According to r2SCAN meta-GGA, Ti2RhIr in Cmcm has a states at Fermi level with spin-orbit coupling of 0.41 per eV per atom and a cohesive energy with spin-orbit coupling of 6.13 eV/atom.
At the r2SCAN meta-GGA level, SrCu2Sn in R-3m shows a quadrupole coupling size (Cu) of 32.2 MHz, a highest NQR line (Cu) of 16.1 MHz, a field gradient Vzz (Sn) of 5.71 ×10²¹ V/m² and a field gradient's asymmetry (Sn) of 0.00.